formula	symmetry	system	functional	remark	result
amorphous indium gallium zinc oxide (In:Ga:Zn = 5:1:6 in atomic ratio) with interstitial fluorine	-	at a site where it rests at charge -1 as a fluoride ion, with F bonded to Zn at 1.99 Å, In at 2.06 Å, Fermi level at the conduction band minimum, against ½F2	DD-PBE0	a learned potential made the glass; not checked against measurements; one site in one model	E_f (q = -1) -3.23 eV
decomposition of surface-bound CH3CH2CH2CH to surface-bound CH3CH2CH2C and hydrogen adatom on Ru(10-11)	-	-	harmonic transition-state theory on optB88-vdW//rev-vdW-DF2	the same calculation in rev-vdW-DF2 missed its lab check on barriers	log10 of the forward rate constant in s⁻¹ at 200 °C 11.7; log10 of the forward rate constant in s⁻¹ at 300 °C 12.0; log10 of the forward rate constant in s⁻¹ at 400 °C 12.2; log10 of the backward rate constant in site⁻¹ s⁻¹ at 300 °C and unit coverages 3.6
RhAl (rhodium aluminide)	Pm-3m	interstitial oxygen, most stable site, O next to 2 Al, O taken from H2O with release of H2	r²SCAN	not checked against measurements	solution energy E_sol excluding zero-point energy 2.80 eV; ZPE-corrected solution energy 2.57 eV
(010) facet of YF3	-	reaction YH2* + F* → Y vacancy + YH2F(g) at a top Y atom (originally bonded to 8 F), 1.66 nm² cell	ωB97M-V//r2SCAN+rVV10	not checked against measurements	desorption energy (E_des) of the etch product 6.55 eV
Si solute at the fcc Cu Σ3 (111)[1-10] STGB (coherent twin)	-	substituting for Cu, 6.02 solute atoms per nm²	LAK + Landauer transport	the same calculation in r2SCAN missed its lab check on pure metals' clean boundaries; the solute hardly binds there; the solute's site lies off the boundary plane; may not be converged	additional specific resistance due to the solute 0.203 fΩ m²; specific resistance (resistance × area) 0.228 fΩ m²; average reflection probability R 20.3 %; area-normalized Landauer conductance 0.8883 ×10¹⁵ S/m²
TiN(100) (clean surface)	-	Cl atom (bonded to Ti of the surface) of reacted HCl (split into Cl (on Ti) and H (on Ti)), coverage 0.86 per nm²	RPBE ΔSCF on r2SCAN+rVV10 geometries	not checked against measurements; other products may be lower	Cl 2p3/2 binding energy shift relative to Cl bonded to H in gas-phase HCl (work function of the adsorbate-free surface added) -6.73 eV
gas-phase reaction SiMe3Cl + NH3 → SiMe2Cl(NH2) + CH4	-	-	r2SCAN-D4//PBE0-D3(BJ)	-	heat of reaction at 298 K (ΔH, negative if exothermic) -64.1 kJ mol⁻¹
α-quartz silicon(IV) oxide	-	substitutional carbon impurity at the oxygen site, net spin 1 μB at charge +1 and 2 μB at charge 0, in a metastable form at charge +1	HISS	one charge is never the lowest (negative U)	ΔQ (+1/0) 2.10 amu^½ Å; ΔR_max between charge states +1 and 0 0.21 Å
gaseous Ru(CH3O)Cl3	-	-	ωB97M-V//ωB97X-D3(BJ)	a ground state's spin is unsure	2S + 1 of the lowest-energy spin state 1
vapor-phase elimination of atomic H from ReH4 to give ReH3	-	-	PBE0-D3(BJ)//ωB97X-D3(BJ)	not checked against measurements; a ground state's spin is unsure	bond cleavage energy at 0 K 2.69 eV
an interstitial N2 molecule in amorphous Ga2O3	-	at a site beside a void where it rests at charge 0 as an N2 molecule, with N bonded to no metal, and N bonded to no metal, Fermi level at the conduction band minimum, against N2 gas	DD-PBE0	a learned potential made the glass; not checked against measurements; without dispersion; one site in one model	E_f (q = 0) 0.19 eV
hydrogenated amorphous silicon carbon nitride (SiCN:H) with 39 at.% H (model composition Si36N22C28H54)	-	reaction Si-C + H2 → Si-H + H-C of one molecule with one Si-C bond, lowest found in a search over such bonds	rev-vdW-DF2 on r2SCAN+rVV10 geometries	the same calculation in r2SCAN+rVV10 missed its lab check on reaction energies; the glass is a bond-switching model	energy change on reaction, starting from the free gas and the gas-free glass (negative when favoured) -1.02 eV